Computed values

We ran r2SCAN+rVV10 on Zr(Ru) in L12 NbRu₃ (1 out of 24) (remark: doubtful) and found that its substitution energy is 0.22 eV.
When BaSrNH [Cm] is calculated with MACE-MPA-0 (machine-learned potential), the transverse speed of sound in a polycrystal is 1.944 km/s and the elastic Debye temperature is 230.0 K.
When Ta₄AlGe (1 0 0) [I422] (12.5 Å thin film) is calculated with HSE06, the theoretical band gap is 0.00 eV.
When Ti(Hf) (6-fold site) in Hf₅Si₄ [P4₁2₁2] (1 out of 20) is calculated with r2SCAN, the density of states within about 0.4 eV of the Fermi level is 0.482 states/eV per atom.